Compound & Case & Functional & Remark & Result \\
\hline
an O vacancy with added H near the interface of amorphous HfO2 on amorphous In3GaZn2O8 & 0.1 Å into the amorphous HfO2 from interface 1 & HSE06 & one site in one model; one charge is only metastable; the glass itself may hold the carrier; the passivant doesn't stay bonded at the defect; includes a wider rearrangement of the stack; this method missed its lab check & transition level above valence band of amorphous In3GaZn2O8 (+3/+1) 2.83 eV; transition level above valence band of amorphous In3GaZn2O8 (+2/+1) 2.27 eV \\
missing O atom near the interface of amorphous Al2O3 with amorphous In3GaZn2O8 & site with 2 Al and 1 In neighbors in amorphous Al2O3, 2.0 Å away from interface 1 & TASK & one site in one model; a metastable level in HSE06; a nearby site is lower; a lower state of another sort isn't counted; includes a wider rearrangement of the stack; not converged with the cell's size; a lower structure may be missing; the same calculation in HSE06 missed its lab check & transition level above valence band of amorphous In3GaZn2O8 (+2/+1) 2.04 eV \\